InSb3SeSTe4 (Pm) was studied in HSEsol (remark: doubtful: it includes the strain energy of another functional's geometry), where its energy of mixing from InSb3S2Te4 and InSb3Se2Te4 in the Pm structure equals 1.312 meV/atom.